Simulation summary

Crystal & Symmetry & System & Theory & Remark & Result \\
\hline
Pt5In & P-62m & +1.6% biaxial strain in the (0001) plane & DFT-r2SCAN & - & density of states within about 0.2 eV of the Fermi level 1.001 states/eV per atom; energy relative to the unstrained cell 5.734 meV/atom; mean in-plane stress, positive in tension 3.532 GPa \\
Hf2O & No. 164 & lattice parameters set to Ti2O values & DFT-HSE06 & - & density of states within about 0.2 eV of the Fermi level 0.159 states/eV per atom; mean Fermi velocity 8.517 10⁵ m/s \\
C15 TiCo2 & - & sheared by +3.6% between the [001] and [110] axes & r2SCAN+rVV10 & - & density of states within about 0.2 eV of the Fermi level 1.340 states/eV per atom \\
Ge2PtS2Te & No. 156 & - & rev-vdW-DF2 & - & density of states within about 0.2 eV of the Fermi level 0.682 states/eV per atom \\
CuGaAl & No. 107 & - & rVV10 & - & density of states within about 0.2 eV of the Fermi level 0.355 states/eV per atom; mean Fermi velocity 11.74 10⁵ m/s; energy relative to the F-43m structure 94.00 meV/atom \\
TiW2Pt & No. 40 & - & HISS & - & density of states within about 0.2 eV of the Fermi level 0.600 states/eV per atom \\
Ti4Ga2CN & No. 164 & - & DFT-HSE06 & doubtful: the average over energy may be far from the value at the Fermi level itself, and can even change the other way & density of states within about 0.2 eV of the Fermi level 0.317 states/eV per atom \\
CoPdGe4 & No. 166 & -3% equibiaxial strain in (0001), other strain components zero & DFT (LDA) & - & density of states within about 0.2 eV of the Fermi level 0.343 states/eV per atom \\
W2Ti & Cmcm & - & DFT-PBEsol & - & density of states within about 0.2 eV of the Fermi level 0.851 states/eV per atom \\
HfRu2As2 & No. 139 & lattice parameters set to HfRu2P2 values & DFT-PBEsol & - & density of states within about 0.2 eV of the Fermi level 0.336 states/eV per atom \\
HfZr2Au & No. 123 & - & DFT-r2SCAN & - & density of states within about 0.2 eV of the Fermi level 0.738 states/eV per atom; mean Fermi velocity 2.807 10⁵ m/s \\
ZrTiZn & P4/nmm & - & r2SCAN+SOC & - & density of states within about 0.2 eV of the Fermi level 1.031 states/eV per atom \\
Zn4GaSi & Pmmm & on the lattice of Zn4GaAl & DFT-r2SCAN & - & density of states within about 0.2 eV of the Fermi level 0.291 states/eV per atom; Drude plasma energy (mean over directions) 10.43 eV; resistivity times mean free path, ρλ (mean over directions) 6.913 10⁻¹⁶ Ω m² \\
Hf2RhAu3 & No. 99 & - & DFT (LDA) & - & density of states within about 0.2 eV of the Fermi level 0.456 states/eV per atom \\
Ti5TaAu2 & No. 115 & - & DFT-PBEsol & - & density of states within about 0.2 eV of the Fermi level 0.779 states/eV per atom; shear modulus (Hill average) 89.53 GPa; Young's modulus (Hill average) 227.5 GPa; elastic constant C11 313.3 GPa; elastic constant C12 88.97 GPa; elastic constant C13 90.37 GPa \\
Co3Cd2B2 & No. 65 & - & HSEsol & - & density of states within about 0.2 eV of the Fermi level 0.237 states/eV per atom; spin polarisation near the Fermi level -26.28 %; largest spin moment on one atom 1.926 μB \\